Simulation summary

CaCdNi5Zn5 [P3m1] by PBE+rVV10L (remark: doubtful: it includes the strain energy of another functional's geometry) => mixing energy relative to Ca₂Ni₅Zn₅ and Cd₂Ni₅Zn₅ in the P3̄m1 structure 1.548 meV atom⁻¹